First-principles data

rVV10 predicts that I1 O1 Y1 (space group R-3m, #166) has an average volume per atom of 23.9 Å^3/atom.
SCAN predicts that Cu1 Y1 Zr2 (space group P4mm, #99) has an average volume per atom of 22.1 Å^3/atom.
DFT-r2SCAN gives Ge4 Si3 Sn5 (space group P3m1, #156) an average volume per atom of 26.9 Å^3/atom.
DFT-r2SCAN gives NaLi2Nb3O6 (space group Cm) (remark: doubtful) an electron effective mass of 1.58 m0.
DFT-r2SCAN predicts that orthorhombic Ga2Se3 (space group Imm2, #44) has a volumetric mass density of 4.939 g/cc, an average nearest-neighbor distance of 2.381 Å, an a of 3.856 Å, a b of 11.65 Å, a unit cell dimension c of 5.633 Å and a mean first-shell distance at the Se site of 2.428 Å.
OFR2 gives O1 Y4 (space group Pm-3m, #221) an electronic density of states near the Fermi level (within about 0.2 eV) of 1.244 states/eV per atom.
DFT-HSE06 gives LaBiO2Se (space group P21/m) (-1.5% uniaxial strain along [001]) a calculated energy gap of 3.17 eV.
DFT-r2SCAN predicts that As1 B2 Bi1 (space group P-4m2, #115) (at the lattice parameters of B2AsSb) has an average nearest-neighbor distance of 2.135 Å and a ⟨d⟩ from the Bi site to its 4 NNs of 2.273 Å.